rhombohedral Al₂O₆SnZn (R3, rhombohedral), V_Al[0] defect (site 1 of 2), 40-atom supercell, elemental reference states
functional: r²SCAN+D3(BJ)-ATM
formation energy: 12.39 eV